According to LAK on r2SCAN geometries, an O atom (bonded to 3 In; to 3 In and 1 Ga without the defect; 3.51 Å from the defect) at interstitial H (charge -1; as a hydroxyl; nearest metals Zn at 2.4 Å, Ga at 2.4 Å, Zn at 2.5 Å, In at 2.7 Å and In at 2.8 Å) in InGaZnO4 in the amorphous phase (remark: such values missed their lab check; a learned potential made the glass; metals trap two of the electrons, and in HSE06 such forms are almost never as stable as charge +1) has an electric quadrupole coupling constant C_Q of the O-17 nucleus of 2.87 MHz.